DFT results

formula & space group & theory & wire-grid extinction ratio (ER) at λ = 193 nm [dB] & WGP transmittance at 193 nm [%] \\
\hline
orthorhombic Ca$_{2}$ZrO$_{4}$ & Pbam, orthorhombic & Meep, on r²SCAN with the gap of HSE06 & 6.3 & 59 \\